Calculated properties

Crystal & Space group & Functional & Result \\
\hline
Cu$_2$Ni$_3$O$_2$(TeO$_3$)$_2$ & R-3m, #166 & r²SCAN+U & largest atomic moment 1.68 μB; magnetisation 0.00 T; lead of parallel spins over the best other order -5 meV per magnetic atom \\
Mg$_3$ZnSc$_8$Se$_{16}$ & R3m, #160 & r²SCAN+rVV10 & binding energy of a hydrogen-like donor 29.7 meV; orbital radius of a hydrogen-like donor 16.3 Å; static permittivity that screens a point charge 14.8 \\